{"compound": "Y8C3OSe4", "space_group": "R-3m", "method": "r2SCAN meta-GGA", "crystallographic density D_x [g/cm³]": 5.68, "energy relative to the most stable decomposition products [meV atom⁻¹]": 23, "atomization energy per atom [eV/atom]": 6.01, "electronic density of states at the Fermi level N(E_F) [per eV per atom]": 0.25}
{"compound": "AgBe2AlTe4", "space_group": "I-4", "method": "r²SCAN+rVV10", "crystallographic density D_x [g/cm³]": 5.30, "energy relative to the most stable decomposition products [meV atom⁻¹]": 30, "atomization energy per atom [eV/atom]": 3.49}
{"compound": "NaAg2O4", "space_group": "I4_1/a", "method": "r2SCAN meta-GGA", "crystallographic density D_x [g/cm³]": 5.37, "energy relative to the most stable decomposition products [meV atom⁻¹]": 195, "atomization energy per atom [eV/atom]": 2.93, "electronic density of states at the Fermi level N(E_F) [per eV per atom]": 0.52}
{"compound": "Hf3Zr3O10Se2", "space_group": "P21/c", "method": "r²SCAN+rVV10", "crystallographic density D_x [g/cm³]": 8.23, "energy relative to the most stable decomposition products [meV atom⁻¹]": 19, "atomization energy per atom [eV/atom]": 7.44}
{"compound": "LaIr2O6", "space_group": "P-31m", "method": "r2SCAN meta-GGA", "crystallographic density D_x [g/cm³]": 8.38, "energy relative to the most stable decomposition products [meV atom⁻¹]": 56, "atomization energy per atom [eV/atom]": 5.57}
{"compound": "Pd9B", "space_group": "P-31m", "method": "r2SCAN meta-GGA", "crystallographic density D_x [g/cm³]": 11.24, "energy relative to the most stable decomposition products [meV atom⁻¹]": 12, "atomization energy per atom [eV/atom]": 4.44, "electronic density of states at the Fermi level N(E_F) [per eV per atom]": 1.19}
{"compound": "Na3LaO3", "space_group": "R-3", "method": "r²SCAN+rVV10", "crystallographic density D_x [g/cm³]": 3.93, "energy relative to the most stable decomposition products [meV atom⁻¹]": 56, "atomization energy per atom [eV/atom]": 4.52}
{"compound": "Zr8TiNbZn2Sb4", "space_group": "P4_2/mcm", "method": "r²SCAN+rVV10", "crystallographic density D_x [g/cm³]": 7.56, "energy relative to the most stable decomposition products [meV atom⁻¹]": 6, "atomization energy per atom [eV/atom]": 5.30, "electronic density of states at the Fermi level N(E_F) [per eV per atom]": 0.59}
{"compound": "NbVO5", "space_group": "Pnma", "method": "r2SCAN meta-GGA", "crystallographic density D_x [g/cm³]": 3.90, "energy relative to the most stable decomposition products [meV atom⁻¹]": 112, "atomization energy per atom [eV/atom]": 6.22}
{"compound": "MnRh2Al4", "space_group": "R-3m", "method": "r2SCAN meta-GGA", "crystallographic density D_x [g/cm³]": 5.93, "energy relative to the most stable decomposition products [meV atom⁻¹]": -8, "atomization energy per atom [eV/atom]": 4.88, "electronic density of states at the Fermi level N(E_F) [per eV per atom]": 0.28}
{"compound": "CuSc2SbTe2", "space_group": "P2/m", "method": "r²SCAN+rVV10", "crystallographic density D_x [g/cm³]": 5.85, "energy relative to the most stable decomposition products [meV atom⁻¹]": 76, "atomization energy per atom [eV/atom]": 4.37, "electronic density of states at the Fermi level N(E_F) [per eV per atom]": 0.09}
{"compound": "VSi3", "space_group": "Cmcm", "method": "r2SCAN meta-GGA", "crystallographic density D_x [g/cm³]": 3.95, "energy relative to the most stable decomposition products [meV atom⁻¹]": 484, "atomization energy per atom [eV/atom]": 4.53, "electronic density of states at the Fermi level N(E_F) [per eV per atom]": 0.58}